1. CdInSbTe (Pca21, no. 29), temperature: 600, bands: hse06, carriers: holes, doping: 19: strained cells' stresses (r2SCAN+rVV10) longitudinal elastic stiffness given to AMSET 66 GPa